DFT results

formula; symmetry; case; method; result
trigonal SrVZnF6(11-20) slab; No. 149; 10.8-Å-thick slab; HSE06; calculated bandgap energy 2.6 eV
InGaN2; -; film, in (100) orientation,, thickness ≈ 8 Å, indexed as {11-20} in the underlying hexagonal cell, Sc substituted for the outermost In; r2SCAN; ionisation energy 4.6 eV
orthorhombic Y2Rh2Zn; No. 71; Al dopant on a Zn site, 25% Al-doped; r2SCAN; "cell parameter a 4.103 Å; b lattice parameter 5.856 Å; unit cell dimension c 8.270 Å; avg. dopant–NN distance (4 neighbors) 2.514 Å; lattice volume change on a per-atom basis 0.436 %"
orthorhombic TiRuGe; No. 62; -; BEEF-vdW; average DOS within approximately ±0.4 eV of the Fermi level 0.603 states/eV per atom